- BF3 on an amorphous InGaZnO4 film surface with [OH] = 6.9 nm⁻², coverage 0.86 per nm², intact: r2SCAN+rVV10 (remark: partly dissociated, with a bond stretched by over 18%; one small patch, and a learned potential made the glass; the surface is metastable, as it has a lower form; a bond of the surface opens) net Bader charge on the adsorbate -0.02 e, vacuum level shift on adsorption 0.85 eV
- shorted MIM capacitor with a wurtzite Al0.67Sc0.33N(0001) dielectric and Au(111) electrodes, 8 cation planes thick, ordered alloy with zigzag chains of the rarer cation, fcc Au strained to fit the film, abrupt single-domain model: PBEsol in Quantum ESPRESSO on r2SCAN+rVV10 geometries (remark: not checked against measurements; an electrode reconstructed) out-of-plane electric field in the film (negative if it opposes the polarization) -3.6 MV/cm
- silanol-terminated SiO2 (α-cristobalite, (101) face) with 4.9 single ≡Si–OH sites per nm², O atom (in C3H9O3Si; bonded to H and O; accepting an H bond from O, donating an H bond to O) of the adsorbed product of the step O-SiMe3* + O3 → O-SiMe2(CH2-OOOH)* (earlier: SiMe3(NMe2) binds at O-H and loses NMe2 as HNMe2), coverage 0.61 per nm²: r2SCAN ΔSCF on r2SCAN+rVV10 geometries (remark: its lab check passed, but had no case like this; the product may have lower forms) initial-state part of the O 1s shift (relative to the substrate's own line) 1.93 eV
- an isolated pair of neutral Kr and In atoms, lowest electronic state found, relative to the separate atoms: scalar-relativistic LDA (remark: not checked against measurements) interaction energy (0.3 Å apart) 10479.7 eV, interaction energy (0.35 Å apart) 7124.6 eV, interaction energy (0.4 Å apart) 5034.1 eV, interaction energy (0.45 Å apart) 3545.0 eV, interaction energy (0.5 Å apart) 2565.1 eV, interaction energy (0.6 Å apart) 1457.5 eV
- Ni(Me-amd) adsorbed on Ni-terminated δ-Ni2Si(100) (axes b < a < c), Me-amd: N,N'-dimethylacetamidinate: rev-vdW-DF2 net Bader charge on the adsorbate -0.36 e, work function change on adsorption (one adsorbate per 1.05 nm²) -1.13 eV, highest harmonic wavenumber of the adsorbate 3055 cm-1
- Si3W5 (I4/mcm), vacant W site (Va_{W}), site of multiplicity 4 and symmetry -42m: RPBE + dilute-defect thermodynamics with r2SCAN vibrations (remark: the same calculation in r2SCAN missed its lab check on diffusion in compounds) log10 of the equilibrium concentration per lattice site at 400 °C (stoichiometric crystal) -3.6, log10 of the equilibrium concentration per lattice site at 400 °C (0.2 at.% excess Si) -2.3, log10 of the equilibrium concentration per lattice site at 400 °C (0.2 at.% excess W) -4.0
- adsorbed SiHCl3 on Mo(110): rev-vdW-DF2 (remark: this method missed its lab check; some starts fell apart, so it may be short-lived) adsorption energy (negative if bound) -0.62 eV, formation energy (against HCl(g), SiH4(g) and H2(g)) -3.04 eV
- an isolated pair of neutral Ne and Ga atoms, lowest electronic state found, relative to the separate atoms: scalar-relativistic ωB97M-V (remark: not checked against measurements) interaction energy (0.45 Å apart) 843.0 eV, interaction energy (0.5 Å apart) 619.0 eV, interaction energy (0.6 Å apart) 355.4 eV, interaction energy (0.7 Å apart) 218.3 eV, interaction energy (0.8 Å apart) 134.9 eV, interaction energy (0.9 Å apart) 81.38 eV